First-principles data

When the (110) surface of pyrite-type ZnSe2 (Pa-3) (6.6 Å film) is calculated with PBEsol, the surface energy is 0.50 J/m2.

We ran PET-MAD-S 1.6 (machine-learned potential) on the (11-20) surface of PbSnSSe (R3m) (8.4 Å film) and found that its surface energy is 0.18 J/m2.

When the (100) surface of LaNiBN (P4/nmm) (7.5 Å film) is calculated with PBE, the surface energy is 1.51 J/m2.

When In₂O₃(010) surface (Pbcn) (5.5 Å thick film) is calculated with SevenNet-0 (machine-learned potential), the surface energy is 1.06 J/m2.

We ran PBE on MgGeN₂(101̄0) surface (R3̄m) (4.3 Å thick film) (remark: doubtful: it includes the strain energy of another functional's geometry) and found that its surface energy is 2.11 J/m2.

When FeB-type TiSi(010) surface (Pnma) (5.5 Å thick film) is calculated with LDA (remark: doubtful: it includes the strain energy of another functional's geometry), the surface energy is 2.34 J/m2.

We ran PBEsol on CaI₂(001) surface (Pnnm) (4.5 Å thick film) and found that its surface energy is 0.19 J/m2.

We ran PBE on the (010) surface of Mo2C (Pbcn) (12.1 Å film) and found that its surface energy is 2.96 J/m2.